First-principles data

alpha-B, +2.4% [1-100]/[0001] shear strain
functional: GGA-PBE
calculated band gap: 1.3 eV
measured: unstrained B (phase not stated): band gap 1.45 eV

Ti2NbN3 [#164], [0001] axis strained uniaxially by -0.75%
functional: BLYP
volume: 10 Å³ per atom

In2PAs [#156], [0001] axis strained uniaxially by -1.5%
functional: mBJ
calculated band gap: 1.2 eV

PtNiGeSi [Pm], +1.5% biaxial strain in the (001) plane
functional: PET-OMat-S (machine-learned potential)
volume: 15 Å³ per atom